[r2SCAN] (1 1 0) ordered Hf0.8Zr0.2C surface (space group I4/m, #87), film 10.3 angstroms in thickness: ⟨d_NN⟩ = 2.196 Å, film thickness (nucleus to nucleus) = 9.220 Å, smallest interatomic separation = 2.083 Å
[r2SCAN] SrMg5In2 (space group Immm), (010) surface, 8.7 Å film: ⟨d_NN⟩ = 2.988 Å, film thickness (nucleus to nucleus) = 7.090 Å, smallest interatomic separation = 2.898 Å
[r2SCAN] TiNi2Cu (space group Pmmn), (001) surface, 4.4 Å film: ⟨d_NN⟩ = 2.404 Å, film thickness (nucleus to nucleus) = 2.349 Å, smallest interatomic separation = 2.392 Å
[r2SCAN] (1 0 0) TaNb2Al9 surface (space group C2/m, #12), film 8.5 angstroms in thickness: ⟨d_NN⟩ = 2.686 Å, film thickness (nucleus to nucleus) = 7.402 Å, smallest interatomic separation = 2.624 Å